{"compound": "Mg2PbGeN4", "space_group": "Pmn21", "method": "PBEsol", "shear modulus (Hill average) [GPa]": 64.75, "Young's modulus (Hill average) [GPa]": 166.5, "Poisson's ratio (Hill average)": 0.286, "longitudinal speed of sound in a polycrystal [km/s]": 6.000, "transverse speed of sound in a polycrystal [km/s]": 3.286}
{"compound": "LaMn2Ga2", "space_group": "I4/mmm", "method": "MACE-MPA-0 (machine-learned potential)", "remark": "not the ground state", "shear modulus (Hill average) [GPa]": 29.90, "Young's modulus (Hill average) [GPa]": 78.14, "elastic constant C11 [GPa]": 89.99, "elastic constant C12 [GPa]": 39.30, "elastic constant C13 [GPa]": 64.70, "elastic constant C33 [GPa]": 113.3}
{"compound": "MnRe3Ga4Si4", "space_group": "I4mm", "method": "PBEsol", "shear modulus (Hill average) [GPa]": 150.0, "Young's modulus (Hill average) [GPa]": 362.5, "highest zone-centre vibration of the computed cell [cm⁻¹]": 444.0, "energy of mixing from ReGaSi and MnGaSi in the P4/nmm structure [meV/atom]": 17.04, "Poisson's ratio (Hill average)": 0.209, "longitudinal speed of sound in a polycrystal [km/s]": 6.224}
{"compound": "FeCo2InGa3", "space_group": "C2/m", "method": "SevenNet-l3i5 (machine-learned potential)", "shear modulus (Hill average) [GPa]": 47.17, "Young's modulus (Hill average) [GPa]": 125.2, "highest zone-centre vibration of the computed cell [cm⁻¹]": 295.8, "energy of mixing from FeCo2In4 and FeCo2Ga4 in the I4/mmm structure [meV/atom]": 37.34, "Poisson's ratio (Hill average)": 0.327, "longitudinal speed of sound in a polycrystal [km/s]": 4.731}
{"compound": "Ba2Li3Ge", "space_group": "R-3m", "method": "PET-MAD-S 1.6 (machine-learned potential)", "remark": "doubtful: it relaxed to a cell whose proportions differ from the given one's by over 8%", "shear modulus (Hill average) [GPa]": 9.81, "Young's modulus (Hill average) [GPa]": 24.96, "elastic constant C11 [GPa]": 40.65, "elastic constant C12 [GPa]": 15.53, "elastic constant C13 [GPa]": 9.74, "elastic constant C33 [GPa]": 22.50}
{"compound": "NaLiTiF6", "space_group": "P312", "method": "PBEsol", "shear modulus (Hill average) [GPa]": 26.47, "Young's modulus (Hill average) [GPa]": 67.69, "highest zone-centre vibration of the computed cell [cm⁻¹]": 589.3, "energy of mixing from Li2TiF6 and Na2TiF6 in the P-31m structure [meV/atom]": 14.86, "Poisson's ratio (Hill average)": 0.279, "longitudinal speed of sound in a polycrystal [km/s]": 5.309}
{"compound": "HgCd6SeTe6", "space_group": "R3m", "method": "PBEsol", "shear modulus (Hill average) [GPa]": 13.89, "Young's modulus (Hill average) [GPa]": 37.55, "elastic constant C11 [GPa]": 64.67, "elastic constant C12 [GPa]": 32.86, "elastic constant C13 [GPa]": 29.17, "elastic constant C33 [GPa]": 68.65}
{"compound": "SrMgAg2AlIn", "space_group": "C2/m", "method": "PET-MAD-S 1.6 (machine-learned potential)", "shear modulus (Hill average) [GPa]": 23.67, "Young's modulus (Hill average) [GPa]": 61.22, "highest zone-centre vibration of the computed cell [cm⁻¹]": 277.0, "energy of mixing from SrMgAg2In2 and SrMgAg2Al2 in the P-3m1 structure [meV/atom]": 0.222, "Poisson's ratio (Hill average)": 0.293, "longitudinal speed of sound in a polycrystal [km/s]": 3.826}
{"compound": "MgFeNi2C", "space_group": "P4/mmm", "method": "MACE-MPA-0 (machine-learned potential)", "shear modulus (Hill average) [GPa]": 71.99, "Young's modulus (Hill average) [GPa]": 185.9, "elastic constant C11 [GPa]": 280.4, "elastic constant C12 [GPa]": 76.43, "elastic constant C13 [GPa]": 88.47, "elastic constant C33 [GPa]": 270.6}
{"compound": "ZrCoSi2", "space_group": "R-3m", "method": "PET-OMat-S (machine-learned potential)", "shear modulus (Hill average) [GPa]": 97.30, "Young's modulus (Hill average) [GPa]": 242.8, "elastic constant C11 [GPa]": 330.2, "elastic constant C12 [GPa]": 131.0, "elastic constant C13 [GPa]": 64.54, "elastic constant C33 [GPa]": 281.5}
{"compound": "PtAu3", "space_group": "P4/mmm", "method": "PET-OMAD-S (machine-learned potential)", "shear modulus (Hill average) [GPa]": 26.58, "Young's modulus (Hill average) [GPa]": 76.11, "elastic constant C11 [GPa]": 236.1, "elastic constant C12 [GPa]": 149.4, "elastic constant C13 [GPa]": 174.6, "elastic constant C33 [GPa]": 201.3}
{"compound": "Na2LiTaS4", "space_group": "P-42m", "method": "PET-OMat-S+D3(BJ) (machine-learned potential)", "shear modulus (Hill average) [GPa]": 3.49, "Young's modulus (Hill average) [GPa]": 9.42, "elastic constant C11 [GPa]": 27.77, "elastic constant C12 [GPa]": 2.50, "elastic constant C13 [GPa]": 1.72, "elastic constant C33 [GPa]": 27.38}
{"compound": "ordered Cu2Al0.5Ga0.5S3", "space_group": "Cm", "method": "MACE-MPA-0 (machine-learned potential)", "shear modulus (Hill average) [GPa]": 25.73, "Young's modulus (Hill average) [GPa]": 69.05, "highest zone-centre vibration of the computed cell [cm⁻¹]": 402.8, "energy of mixing from Cu2AlS3 and Cu2GaS3 in the Imm2 structure [meV/atom]": -0.268, "Poisson's ratio (Hill average)": 0.342, "longitudinal speed of sound in a polycrystal [km/s]": 5.151}
{"compound": "Ba3GeO", "space_group": "Pm-3m", "method": "PBEsol", "shear modulus (Hill average) [GPa]": 26.98, "Young's modulus (Hill average) [GPa]": 66.78, "elastic constant C11 [GPa]": 83.86, "elastic constant C12 [GPa]": 21.69, "elastic constant C44 [GPa]": 24.54, "Poisson's ratio (Hill average)": 0.238}
{"compound": "Ag5Sn", "space_group": "P-62m", "method": "PET-OMAD-S (machine-learned potential)", "shear modulus (Hill average) [GPa]": 20.22, "Young's modulus (Hill average) [GPa]": 56.92, "elastic constant C11 [GPa]": 126.7, "elastic constant C12 [GPa]": 100.9, "elastic constant C13 [GPa]": 78.95, "elastic constant C33 [GPa]": 152.1}
{"compound": "BeHgZn2Te4", "space_group": "P-4m2", "method": "SevenNet-l3i5 (machine-learned potential)", "shear modulus (Hill average) [GPa]": 18.41, "Young's modulus (Hill average) [GPa]": 48.30, "elastic constant C11 [GPa]": 71.60, "elastic constant C12 [GPa]": 19.91, "elastic constant C13 [GPa]": 35.26, "elastic constant C33 [GPa]": 60.63}
{"compound": "CaZnAuAl", "space_group": "Cmc21", "method": "PET-OMat-S (machine-learned potential)", "shear modulus (Hill average) [GPa]": 26.41, "Young's modulus (Hill average) [GPa]": 69.68, "Poisson's ratio (Hill average)": 0.319, "longitudinal speed of sound in a polycrystal [km/s]": 3.829, "transverse speed of sound in a polycrystal [km/s]": 1.973, "elastic Debye temperature [K]": 241.7}
{"compound": "LiBSe2", "space_group": "I-42d", "method": "MACE-MPA-0 (machine-learned potential)", "shear modulus (Hill average) [GPa]": 26.08, "Young's modulus (Hill average) [GPa]": 67.83, "elastic constant C11 [GPa]": 93.38, "elastic constant C12 [GPa]": 29.90, "elastic constant C13 [GPa]": 47.19, "elastic constant C33 [GPa]": 75.08}
{"compound": "ZrCu2In", "space_group": "Fm-3m", "system": "at 8 GPa", "method": "PET-OMAD-S (machine-learned potential)", "shear modulus (Hill average) [GPa]": 58.78, "Young's modulus (Hill average) [GPa]": 156.8, "elastic constant C11 [GPa]": 203.7, "elastic constant C12 [GPa]": 134.3, "elastic constant C44 [GPa]": 83.69, "Poisson's ratio (Hill average)": 0.334}
{"compound": "SnPbSi6", "space_group": "P-42m", "method": "PBEsol", "shear modulus (Hill average) [GPa]": 41.67, "Young's modulus (Hill average) [GPa]": 104.7, "elastic constant C11 [GPa]": 111.8, "elastic constant C12 [GPa]": 51.95, "elastic constant C13 [GPa]": 51.11, "elastic constant C33 [GPa]": 113.9}
{"compound": "VMoP2", "space_group": "P-3m1", "method": "MACE-MPA-0 (machine-learned potential)", "shear modulus (Hill average) [GPa]": 155.0, "Young's modulus (Hill average) [GPa]": 379.4, "elastic constant C11 [GPa]": 354.0, "elastic constant C12 [GPa]": 143.0, "elastic constant C13 [GPa]": 145.5, "elastic constant C33 [GPa]": 511.5}
{"compound": "WRu5Al4", "space_group": "P4/mmm", "method": "SevenNet-l3i5 (machine-learned potential)", "shear modulus (Hill average) [GPa]": 62.84, "Young's modulus (Hill average) [GPa]": 168.1, "elastic constant C11 [GPa]": 237.8, "elastic constant C12 [GPa]": 135.3, "elastic constant C13 [GPa]": 130.2, "elastic constant C33 [GPa]": 284.3}
{"compound": "Mo3Cr", "space_group": "Immm", "method": "MACE-MPA-0 (machine-learned potential)", "shear modulus (Hill average) [GPa]": 107.0, "Young's modulus (Hill average) [GPa]": 284.8, "Poisson's ratio (Hill average)": 0.331, "longitudinal speed of sound in a polycrystal [km/s]": 6.673, "transverse speed of sound in a polycrystal [km/s]": 3.352, "elastic Debye temperature [K]": 455.7}
{"compound": "Al8NP7", "space_group": "P-4m2", "method": "GFN1-xTB (tight binding)", "shear modulus (Hill average) [GPa]": 37.32, "Young's modulus (Hill average) [GPa]": 95.28, "elastic constant C11 [GPa]": 128.3, "elastic constant C12 [GPa]": 32.90, "elastic constant C13 [GPa]": 54.12, "elastic constant C33 [GPa]": 101.1}
{"compound": "ZrRhNiCu", "space_group": "Pmmm", "method": "MACE-MPA-0 (machine-learned potential)", "shear modulus (Hill average) [GPa]": 80.60, "Young's modulus (Hill average) [GPa]": 210.7, "Poisson's ratio (Hill average)": 0.307, "longitudinal speed of sound in a polycrystal [km/s]": 5.647, "transverse speed of sound in a polycrystal [km/s]": 2.981, "elastic Debye temperature [K]": 407.1}
{"compound": "InBiTe2", "space_group": "C2/m", "method": "MACE-MPA-0 (machine-learned potential)", "shear modulus (Hill average) [GPa]": 6.81, "Young's modulus (Hill average) [GPa]": 18.77, "highest zone-centre vibration of the computed cell [cm⁻¹]": 132.5, "Poisson's ratio (Hill average)": 0.379, "longitudinal speed of sound in a polycrystal [km/s]": 2.364, "transverse speed of sound in a polycrystal [km/s]": 1.045}
{"compound": "Cs3LuBrCl5", "space_group": "P1", "method": "PET-MAD-S 1.6 (machine-learned potential)", "shear modulus (Hill average) [GPa]": 4.60, "Young's modulus (Hill average) [GPa]": 12.40, "Poisson's ratio (Hill average)": 0.346, "longitudinal speed of sound in a polycrystal [km/s]": 2.328, "transverse speed of sound in a polycrystal [km/s]": 1.130, "elastic Debye temperature [K]": 112.2}
{"compound": "SnSi2Ge3", "space_group": "I-4m2", "method": "PET-OMat-S (machine-learned potential)", "shear modulus (Hill average) [GPa]": 38.99, "Young's modulus (Hill average) [GPa]": 96.06, "elastic constant C11 [GPa]": 117.2, "elastic constant C12 [GPa]": 21.29, "elastic constant C13 [GPa]": 41.01, "elastic constant C33 [GPa]": 96.53}
{"compound": "MgCuNiAl", "space_group": "F-43m", "method": "PET-OMat-S (machine-learned potential)", "shear modulus (Hill average) [GPa]": 52.64, "Young's modulus (Hill average) [GPa]": 135.9, "elastic constant C11 [GPa]": 146.0, "elastic constant C12 [GPa]": 89.75, "elastic constant C44 [GPa]": 79.99, "Poisson's ratio (Hill average)": 0.291}
{"compound": "Co3Ag2Al", "space_group": "C2/m", "method": "EAM (force field)", "shear modulus (Hill average) [GPa]": 42.89, "Young's modulus (Hill average) [GPa]": 116.8, "Poisson's ratio (Hill average)": 0.361, "longitudinal speed of sound in a polycrystal [km/s]": 4.910, "transverse speed of sound in a polycrystal [km/s]": 2.287, "elastic Debye temperature [K]": 316.9}
{"compound": "ordered Sc0.5Al0.5N", "space_group": "R3m", "method": "PBEsol", "shear modulus (Hill average) [GPa]": 54.86, "Young's modulus (Hill average) [GPa]": 148.3, "elastic constant C11 [GPa]": 277.5, "elastic constant C12 [GPa]": 112.4, "elastic constant C13 [GPa]": 95.85}
{"compound": "NbVSi", "space_group": "P4/nmm", "method": "MACE-MPA-0 (machine-learned potential)", "shear modulus (Hill average) [GPa]": 68.93, "Young's modulus (Hill average) [GPa]": 178.8, "elastic constant C11 [GPa]": 191.9, "elastic constant C12 [GPa]": 165.5, "elastic constant C13 [GPa]": 77.07, "elastic constant C33 [GPa]": 302.1}